1. vacuum-separated Hf₀.₅Zr₀.₅O₂ (100) slab containing 6 cation planes and constructed from the non-centrosymmetric orthorhombic structure (space group Pca2_1), polar axis c, Hf and Zr in alternate planes, 1×2 cell, bare, doped with 1 Ce for Hf per 51 Å² cell, dopants in the outermost cation layer at the face with the lower vacuum level before doping: r2SCAN+rVV10 (remark: not checked against measurements; the doped film is only metastable; includes a lasting rearrangement of the host) dopant-induced mean bond-vector change of cation layer 1 (layers counted from the face with the higher vacuum level prior to doping) 0.01 Å, dopant-induced mean bond-vector change of cation layer 2 (layers counted from the face with the higher vacuum level prior to doping) 0.01 Å, dopant-induced mean bond-vector change of cation layer 3 (layers counted from the face with the higher vacuum level prior to doping) 0.01 Å, dopant-induced mean bond-vector change of cation layer 4 (layers counted from the face with the higher vacuum level prior to doping) 0.04 Å, dopant-induced mean bond-vector change of cation layer 5 (layers counted from the face with the higher vacuum level prior to doping) 0.20 Å, dopant-induced mean bond-vector change of cation layer 6 (layers counted from the face with the higher vacuum level prior to doping) 0.57 Å
2. a free-standing (001) film of 6 cation layers cut from monoclinic (P21/c) ZrO2, 2×1 cell, bare, doped with 2 Ga for Zr and 1 O vacancy per 54 Å² cell, dopants in the outermost cation layer: r2SCAN+rVV10 (remark: not checked against measurements) average bond-vector change from doping in cation layer 1, counting from the doped side 0.44 Å, average bond-vector change from doping in cation layer 2, counting from the doped side 0.21 Å, average bond-vector change from doping in cation layer 3, counting from the doped side 0.06 Å, average bond-vector change from doping in cation layer 4, counting from the doped side 0.02 Å, average bond-vector change from doping in cation layer 5, counting from the doped side 0.01 Å, average bond-vector change from doping in cation layer 6, counting from the doped side 0.01 Å
3. a free-standing (-111) film of 6 cation layers cut from monoclinic (P21/c) HfO2, with 2 H2O taken up on each face, doped with 2 Y for Hf and 1 O vacancy per 44 Å² cell, dopants in the outermost cation layer: r2SCAN+rVV10 (remark: not checked against measurements; includes a lasting rearrangement of the host) average bond-vector change from doping in cation layer 1, counting from the doped side 0.37 Å, average bond-vector change from doping in cation layer 2, counting from the doped side 0.05 Å, average bond-vector change from doping in cation layer 3, counting from the doped side 0.01 Å, average bond-vector change from doping in cation layer 4, counting from the doped side 0.00 Å, average bond-vector change from doping in cation layer 5, counting from the doped side 0.00 Å, average bond-vector change from doping in cation layer 6, counting from the doped side 0.00 Å